Simulation summary

When the reaction Si-O + HBr → Si-Br + H-O of one molecule with one Si-O bond in hybrid organosilica glass (SiCOH) with CH₂ substituted for one in four bridging oxygens (simulation cell Si₃₂C₁₆O₄₈H₃₂) (scission of a representative 1.62 Å bond, with 4 O around the attacked silicon and 2 Si subtending 144° at the leaving oxygen) is calculated with rev-vdW-DF2 on r2SCAN+rVV10 geometries (remark: barely checked against measurements; the glass is a bond-switching model; probably about 0.2 eV too low, to judge by coupled cluster on molecules; the attacked bond doesn't fully break), the transition-state energy (relative to the free gas and the empty glass) is 1.51 eV and the activation barrier (from the molecule's lowest state beside the bond) is 1.20 eV.
When [Au(H₂O)₄]³⁺(aq) + C₂H₄NO₂⁻(aq) ⇌ [Au(C₂H₅NO₂)(OH)(H₂O)₂]²⁺(aq) + H₂O (ligand, in any protonation state: glycinate) is calculated with ωB97M-V/SMD//B3LYP-D4 with no outer waters (remark: this method missed its lab check; the method's mean absolute error on like measurements is 8.1 log units), the log10 of the binding constant at 25 °C is 42.6 and the standard Gibbs energy of reaction at 25 °C is -243.0 kJ/mol.
We ran LDA on wurtzite Ga₀.₇₅Sc₀.₂₅N with 4.17% Gd on the cation sublattice (fully relaxed, single Ga₃₄Sc₁₂Gd₂N₄₈ SQS, single domain) (remark: not checked against measurements) and found that its piezoelectric constant e33 is 1.76 C/m², its piezoelectric constant e31 is -0.56 C/m², its piezoelectric constant e15 is -0.30 C/m² and its piezoelectric constant e31,f of a clamped film is -1.46 C/m².
When a shorted capacitor of wurtzite AlN (0001) between NbN(110) electrodes (8 cation planes thick, rock-salt NbN strained to fit the film, abrupt single-domain model) is calculated with TASK on r2SCAN+rVV10 geometries (remark: the same calculation in r2SCAN+rVV10 missed its lab check; includes any change in the interface's bonding), the change in the electron barrier on polarization switching (pointing away from the electrode minus toward it) is 0.83 eV.
We ran HSE06 on r2SCAN geometries on an H atom (neighbours In at 1.87 Å (which has 4 O), In at 1.95 Å (4 O); nearest O at 2.76 and 2.82 Å) at an O vacancy holding one H (charge 0; as H on metal; the missing O was bonded to 4 In; nearest metals In at 1.9 Å, In at 2.3 Å, Zn at 2.6 Å, In at 2.8 Å and In at 2.9 Å) in amorphous InGaZnO_x (In/Ga/Zn molar ratio 10/1/1) (remark: a learned potential made the glass; it may ionize in a larger cell; this form is never the stable one in HSE06) and found that its net s spin on the atom (in its PAW sphere) is 0.006 electrons.
We ran a collision-limit estimate on r2SCAN-D4//PBE0-D3(BJ) on the gas-phase reaction TaF5(OH2) → TaF5 + H2O (remark: not checked against measurements) and found that its log10 of an upper bound on the high-pressure rate constant in s⁻¹ (200 °C) is 7.1, its log10 of an upper bound on the high-pressure rate constant in s⁻¹ (300 °C) is 8.7 and its log10 of an upper bound on the high-pressure rate constant in s⁻¹ (400 °C) is 9.8.
When O-site vacancy in amorphous quaternary In–Ga–Zn–O, In:Ga:Zn = 3:2:1 (Fermi level at the conduction band edge, relative to ½O₂) is calculated with r2SCAN (remark: a learned potential made the glass; not checked against measurements), the standard deviation over samples of the lowest formation energy plus long-range migration barrier (charge +2) is 0.23 eV.
We ran HSE06 (partly with r2SCAN force constants) + T-matrix and Boltzmann transport on an oxygen-on-nitrogen substitution in β-Si₃N₄ (N 2c site on the threefold axis, +1 charge state, free-carrier scattering neglected, directionally averaged) (remark: the same calculation in r2SCAN missed its lab check on dopants that give free carriers; the defect's scattering is probably a little low; this method makes the pure crystal's conductivity far too high) and found that its lattice thermal conductivity at 300 K (1e17 defects/cm³) is 204 W/(m K), its lattice thermal conductivity at 300 K (1e18 defects/cm³) is 204 W/(m K), its lattice thermal conductivity at 300 K (1e19 defects/cm³) is 202 W/(m K), its lattice thermal conductivity at 300 K (1e20 defects/cm³) is 186 W/(m K) and its lattice thermal conductivity at 300 K (1e21 defects/cm³) is 131 W/(m K).
We ran r2SCAN on the fluorine–silicon complex (Fᵢ–Si_Hf) in monoclinic HfO₂ [P2₁/c, no. 14] (charge -1, C1 symmetry, atom: the defect's Si, with 1 F, 3 O and 1 Hf as neighbours) and found that its on-site force constant (stiffest axis, with all other atoms held) is 63.5 eV/Å², its on-site force constant (middle axis, with all other atoms held) is 52.9 eV/Å² and its on-site force constant (softest axis, with all other atoms held) is 41.7 eV/Å².
When an In atom (bonded to 5 O and 1 H; to 6 O without the defect; 2.07 Å from the defect) at an O vacancy holding two H (charge +2; as one H on metal and a hydroxyl; the missing O was bonded to 2 In and 2 Zn; nearest metals Zn at 1.9 Å, In at 2.2 Å, In at 2.2 Å, Zn at 2.6 Å and Zn at 3.5 Å) in amorphous InGaZnO_x (In/Ga/Zn molar ratio 2/1/1) is calculated with LAK on r2SCAN geometries (remark: such values missed their lab check, which had only other elements; a learned potential made the glass), the quadrupole coupling C_Q of ¹¹⁵In is -245 MHz.
When the aqueous cleavage of the Zn-O bond of Zn(OH)(H2O)2-OGa(OH)2(H2O) (a cluster model of an oxide of In, Ga, Zn or Sn, such as IGZO or ITO) by HF with H3O⁺ (with 3 extra waters treated explicitly, 1 mol L⁻¹ preassembled etchant, metal first coordinates the incoming group) is calculated with PBE0-D3(BJ)/SMD//B3LYP-D4 (remark: this method missed its lab check; the change with temperature is unreliable; the metal has fewer neighbors than in many solids, so may react far more easily than its film; the metal may hold too few waters; ωB97M-V's barriers on metals are below measured ones; forms with a further bridge, which can be much lower, were left out), the log10 of the Eyring rate per bond in s⁻¹ (80 °C, 1 mol/L of preassociated etchant) is 9.2.
We ran rev-vdW-DF2 on the reaction Zn(Me-amd)(C2H5)* → Zn(C2H5)* + Me-amd* on Cu(111) (Me-amd: N,N'-dimethylacetamidinate) (remark: this method missed its lab check; no saddle, as the path falls straight to the products; a reactant or product has no intact minimum) and found that its energy of the proposed path's top relative to the gas-phase reactant is -1.86 eV.
When wurtzite GaN doped with Zr (6.25% of cation sites), charge-compensated by cation vacancies (2.08% of cation sites) (σ = 0, Ga₄₄Zr₃N₄₈ SQS (one configuration), homogeneous P reversal, wurtzite → h-BN-like → inverted wurtzite) is calculated with PBEsol (remark: the same calculation in r2SCAN+rVV10 missed its lab check; real films switch at far lower fields), the intrinsic coercive field from the path's steepest slope (forward) is 30.1 MV/cm and the intrinsic coercive field from the path's steepest slope (backward) is 30.1 MV/cm.
When an O atom (bonded to 1 In and 2 Zn; to 1 In and 3 Zn without the defect; 3.04 Å from the defect) at an O vacancy holding two H (charge 0; as two H on metals; the missing O was bonded to 3 In and 1 Zn; nearest metals In at 2.1 Å, Zn at 2.1 Å, In at 2.2 Å, In at 2.6 Å and Zn at 2.9 Å) in amorphous In-Zn oxide (In:Zn = 1:3) is calculated with LAK on r2SCAN geometries (remark: such values missed their lab check; a learned potential made the glass), the quadrupole coupling C_Q of ¹⁷O is 4.68 MHz.
We ran HSE06 ΔSCF on r2SCAN+rVV10 geometries on a surface O atom (bonded to H and 2 Al, and to Hf of the adsorbate; donating 2 H bonds to O; level with the adsorbate-free surface's top heavy atom; O-Al 1.85 to 2.06 Å, O-adsorbate Hf 2.30 Å) beside the adsorbed product of the step O-HfCl3* + H2O → O-HfCl2(OH)* + HCl (earlier: HfCl4 binds at O-H and loses Cl as HCl) on hydroxylated α-Al2O3(0001), with 15.3 bridging OH per nm² (coverage 0.73 per nm²) (remark: its lab check passed, but had no case like this; the product may have lower forms) and found that its core-level O 1s binding energy (from the vacuum level of the adsorbate-free surface, calibrated to one measured line) is 535.88 eV and its core-level O 1s binding-energy shift (relative to the substrate's own line) is 1.72 eV.
We ran HSE06 on r2SCAN+rVV10 geometries on a free-standing (010) slab of monoclinic (P21/c) Hf₀.₅Zr₀.₅O₂ with 6 cation layers (27 Å² in-plane cell with alternate Hf and Zr layers, 1 O removed and 1 NH substituted at each of the two surfaces) (remark: not checked against measurements; sensitive to the arrangement of H; the k-mesh can miss a band edge) and found that its electron affinity (from the bulk band edge, mean of both faces) is 2.41 eV.
When Ir6 cluster on Ir(111) (most stable configuration found, no reaction with the surface) is calculated with PBEsol (remark: the same calculation in r2SCAN+rVV10 missed its lab check), the binding energy per atom against isolated adatoms (positive if bound) is 1.09 eV, the energy to detach one atom as an isolated adatom is 1.79 eV, the energy per atom relative to the bulk metal is 1.15 eV, the binding energy per atom against free atoms (positive if bound) is 7.23 eV and the energy to split into adsorbed clusters of 3 and 3 atoms is 2.40 eV.
We ran HSE06 on Cl on O's site in a stack of amorphous SiO2 between TaN(001) electrodes with 4.0 more O per nm² (2.5 Å from the electrode's outer plane at interface 1, at a site bonded to 1 Si + 1 Ta, 8.0×10¹³ per cm²) (remark: one site in one model; not checked against measurements) and found that its formation energy at the electrode's Fermi level (against Cl2 molecules and O2 molecules) is 2.70 eV.
When an adlayer of CoCp on Co/Si-terminated CoSi(100) (1.17 nm² cell) is calculated with r2SCAN+rVV10//rev-vdW-DF2 (remark: not checked against measurements; a forced packing, past saturation; the energy of spin polarization is rev-vdW-DF2's; the slab's lower magnetic state isn't used), the mean formation energy per adsorbate (5.1 per nm², against Co(s), CH4(g) and H2(g)) is 6.67 eV.
When an isolated pair of neutral Pd and Pt atoms (lowest electronic state found, classical scattering by the repulsive part of the potential, by centre-of-mass energy) is calculated with scalar-relativistic r2SCAN (remark: not checked against measurements), the momentum-transfer cross section (at 100 eV) is 5.22 Å², the momentum-transfer cross section (at 300 eV) is 3.46 Å², the momentum-transfer cross section (at 1000 eV) is 2.05 Å² and the momentum-transfer cross section (at 3000 eV) is 1.17 Å².
We ran harmonic transition-state theory on optB88-vdW//rev-vdW-DF2 on HCOOH(a) → COOH(a) + H(a) on the Ru(0001) surface with a preadsorbed oxygen density of 11.8 atoms/nm² (slab area 1.02 × 10⁻¹⁴ cm² per cell) (remark: the same calculation in rev-vdW-DF2 missed its lab check on clean surfaces' barriers) and found that its log10 of the forward rate constant in s⁻¹ (200 °C) is -0.6, its log10 of the forward rate constant in s⁻¹ (300 °C) is 1.5, its log10 of the forward rate constant in s⁻¹ (400 °C) is 3.0, its log10 of the backward rate constant in s⁻¹ (300 °C, per site at unit coverages) is 5.8 and its log10 of the reaction probability per collision from the gas (300 °C, if the layer doesn't block it) is -9.4.
When the oxygen vacancy in wurtzite ZnO (charge +1, spin 1/2, about C3v symmetry, nucleus: O with 4 Zn at 1.94 to 1.99 Å, 1.94 Å from the atom with the most spin, mean of 3 alike) is calculated with r2SCAN on HSE06 geometries (remark: this charge is never the stable one), the quadrupole coupling eQVzz/h of ¹⁷O is -0.75 MHz and the net spin on the atom (in its Voronoi cell) is 0.026 electrons.
We ran r2SCAN on r2SCAN+rVV10 geometries on the reaction Si-N + NH3 → Si-NH2 + H-N of one molecule with one Si-N bond in vitreous Hf₂Si₂O₅N₂ (cleavage of one typical 1.7 Å bond between the attacked Si (bonded to 2 O, 2 N) and N (bonded to 3 Si, at 122° and 123° to the cleaved bond)) (remark: barely checked against measurements; a learned potential made the glass; other bonds change too; probably about 0.2 eV too low, to judge by coupled cluster on molecules; the search is unsure in glasses with a metal; includes the molecule's move from another atom, where it may react more easily; the attacked bond doesn't fully break; a higher saddle may lie on the way) and found that its activation barrier (from the molecule's lowest state beside the bond) is 3.65 eV.
We ran r2SCAN on wurtzite AlN with compensating vacancies on 2.08% of the cation sites and compensating vacancies on 2.08% of the N sites (stress-free, Al47N47 cell) (remark: the same calculation in r2SCAN+rVV10 missed its lab check) and found that its electromechanical coupling kt² is 7.0 %.
We ran PBE0-D4//rev-vdW-DF2 on solid C22H49N3Si3 (SMILES C[Si](C)(C)N(C(=NC1CCCCC1)N([Si](C)(C)C)[Si](C)(C)C)C1CCCCC1) (P1̄ phase, molecular solid, 2 formula units in each primitive cell) (remark: the same calculation in rev-vdW-DF2 missed its lab check on differences between like compounds) and found that its static sublimation energy (no vibrations) is 116.8 kJ/mol, its sublimation enthalpy at 298 K is 114.2 kJ/mol and its D4 dispersion part of the static sublimation energy is 141.7 kJ/mol.
We ran ωB97X-D3(BJ) on the product complex of the gas-phase oxygen transfer RhCl(PF3) + N2O → RhOCl(PF3) + N2 (triplet) and found that its N-O distance (bond that the reaction breaks) is 2.83 Å, its N-O Mayer bond order (bond that the reaction breaks) is 0.00, its Rh-O distance (bond that the reaction forms) is 1.76 Å and its Rh-O Mayer bond order (bond that the reaction forms) is 1.48.
When O on N's site in a stack of monoclinic HfO₂(010) between TiN(001) electrodes (topmost electrode plane facing the oxide at interface 1, 5 Ti ligands, Ns = 9.4×10¹³ cm⁻²) is calculated with LAK (remark: one site in one model; not checked against measurements), the formation energy at the electrode's Fermi level (against O2 molecules and N2 molecules) is -2.14 eV.
We ran HSE06 on CaCu₂Si₂ [I4/mmm, no. 139] (remark: not checked against measurements) and found that its Fermi surface area summed over both spins is 24.7 Å⁻², its mean Fermi velocity is 10.1 ×10⁵ m/s and its density of states at the Fermi level is 0.248 states/(eV atom).
When boron-doped TiO₂ anatase (2 B in place of titanium and 1 vacant oxygen site in 12 formula units) (most stable of the configurations tested, unstressed, P1 space group) is calculated with PBEsol (remark: not checked against measurements), the lowest zone-center optical phonon (35-atom cell, no LO-TO splitting) is 89 cm-1 and the highest zone-center optical phonon (35-atom cell, no LO-TO splitting) is 1352 cm-1.
We ran LAK on r2SCAN geometries on an O atom (bonded to 1 In and 2 Ga; 2.86 Å from the defect) at interstitial H (charge -1; as H on metal; nearest metals Zn at 1.6 Å, Zn at 1.7 Å, Ga at 3.0 Å, In at 3.1 Å and Zn at 3.1 Å) in low-density amorphous InGaZnO₄ (5.24 g/cm³) (remark: such values missed their lab check; a learned potential made the glass; usually not the lowest form at this charge; includes a lasting rearrangement of the glass) and found that its quadrupole coupling C_Q of ¹⁷O is 5.56 MHz.
When a Ga atom (bonded to 4 O; 2.10 Å from the defect) at an O vacancy (charge +2; the missing O was bonded to 2 In, 1 Ga and 1 Zn; nearest metals Ga at 2.1 Å, In at 2.3 Å, Zn at 2.5 Å, In at 2.7 Å and Ga at 3.6 Å) in amorphous InGaZnO_x (In/Ga/Zn molar ratio 1/3/2) is calculated with HSE06 on r2SCAN geometries (remark: such values missed their lab check; a learned potential made the glass; includes a lasting rearrangement of the glass), the quadrupole coupling C_Q of ⁷¹Ga is 21.8 MHz.
We ran ωB97X-D3(BJ) on a gas-phase ligand-exchange intermediate (reactants MoO₂Cl₂ + AlH₃, products MoH(O)₂Cl + AlH₂Cl) (singlet state, old and new bonds both present) and found that its Mo-Cl distance (bond that the reaction breaks) is 2.51 Å, its Mo-Cl Mayer bond order (bond that the reaction breaks) is 0.55, its Al-H distance (bond that the reaction breaks) is 1.72 Å, its Al-H Mayer bond order (bond that the reaction breaks) is 0.39, its Mo-H distance (bond that the reaction forms) is 1.82 Å and its Mo-H Mayer bond order (bond that the reaction forms) is 0.51.